Computed values

| Compound | Space group | System | Functional | Remark | Result |
|---|---|---|---|---|---|
| Ni₇W | P-6m2, #187 | neutral vacancy on the Ni sublattice (site 3 of 3), 24-site supercell | HSE06 hybrid DFT | doubtful: the average over energy may be far from the value at the Fermi level itself, and can even change the other way | D(E) averaged from about 0.4 eV below to about 0.4 eV above E_F 0.586 states/eV per atom |
| Ag₃Mg(0001) | P6₃/mmc, #194 | 4.7 Å thin film | DFT (PBEsol) | - | γ_surf 0.94 J/m2 |